Simulation summary

crystal  space group  system  method  remark  magnetic moment [μB per atom]  expt.
NaNiZrO4  Imma  -  r²SCAN  -  0.14  -
Cr3Fe3GaBi  Pm  -1.5% uniaxial strain along [100]  GGA-PBEsol  doubtful  0.78  -
Fe3SeTe2  P4mm  -3% uniaxial strain along [100]  PBE+D3(BJ)  -  0.99  -
cubic Sr2NiWO6  Fm-3m  -  PBE0  -  0.20  -
fcc cobalt metal  -  ε_biax = -2.4% in the (001) plane  PW91  -  1.65  unstrained Co (fcc, Fm-3m): saturation moment per atom = 1.7 μB (bulk phase value)
VMoCl4  P2/m  -  LDA  doubtful  0.22  -
LiFeHf2O6  Amm2  -  LAK  not the ground state  0.50  -
CoAg  P-6m2  -2.4% uniaxial strain along [11-20]  LDA  -  0.80  -
CoFeF5  P21/c  -  r²SCAN  -  0.00  -
RuNi2Cu  Cmmm  keeping the CoNi2Cu lattice  GGA-PBE  doubtful  0.00  -
MgFe2O4 (magnesium ferrite)  I41/amd  uniaxial [100] strain of -2.4%, laterally clamped  WC  -  0.00  unstrained MgFe2O4 (spinel, Fd-3m): saturation moment per atom = 0.157 μB
ZnMnSeTe  Pm  -  HSE  -  0.00  -